DFT results

We ran DFT-PBE on ZrO₂ (No. 137) and found that its lattice parameter a is 3.621 Å, its lattice constant c is 5.283 Å, its mass density is 5.907 g/cm^3 and its mean distance to the closest neighbouring atom is 2.078 Å. Measurements on it find a = 5.11 Å (tetragonal, face-centred fluorite-type cell) and a density of 6.1 g/cm³ (tetragonal). When IrPtAl2 (P4/mmm) (+3% biaxial strain in the (001) plane) is calculated with DFT-PBE (remark: without LO-TO splitting), the highest phonon wavenumber at q = 0 (without LO–TO splitting) is 374 cm⁻¹. When Si₅C₃Ge₂ (No. 44) (+3% biaxial strain in (001), no Poisson relaxation) is calculated with DFT-r2SCAN, the computed energy band gap is 0.00 eV. We ran DFT-PBEsol on Hf₇V (No. 187) (under biaxial strain of +1% in the (0001) plane) (remark: doubtful) and found that its lattice parameter a is 3.174 Å, its lattice constant c is 19.22 Å, its mass density is 12.87 g/cm^3, its mean distance to the closest neighbouring atom is 2.975 Å, its shortest V nearest-neighbour distance is 2.788 Å and its distance from vanadium to the furthest atom in its first coordination sphere is 3.174 Å. We ran DFT-PBEsol on HfNbO4 (P-4m2) (at 5 GPa) and found that its electronic density of states near the Fermi level (within about 0.2 eV) is 0.645 states/eV per atom. When SnSc₂Te₄ (No. 166) is calculated with rVV10, the C13 is 19.22 GPa, the C33 is 49.35 GPa, the C44 is 14.03 GPa and the isotropic Poisson ratio (VRH) is 0.276. When InGa₂BAs₄ (No. 156) is calculated with DFT (LDA), the computed energy band gap is 0.00 eV. When CaSc2ZrO6 (R32) is calculated with DFT-PBE, the mass density is 4.168 g/cm^3, the mean distance to the closest neighbouring atom is 2.044 Å, the lattice parameter a is 5.622 Å, the lattice constant c is 13.85 Å and the ⟨d_NN⟩ (Zr site, 3-fold coordination) is 1.996 Å. When TiW (No. 221) is calculated with PET-OMat-S (machine-learned potential), the formation energy per atom is 0.09 eV per atom. When YMn₃Hf₃Ge₆ (No. 183) is calculated with DFT-r2SCAN (remark: doubtful: it relaxed to a cell whose proportions differ from the given one's by over 8%), the volume is 18.8 Å3/atom. We ran DFT-r2SCAN on Ti₅MoN₆ (No. 12) and found that its computed energy band gap is 0.00 eV. When AgInSeTe (No. 24) (under biaxial strain of -0.8% in the (001) plane) is calculated with PET-OMAD-S (machine-learned potential), the strain energy per atom is 0.469 meV per atom and the direction-averaged in-plane stress σ_ip (positive for tension) is -0.307 GPa.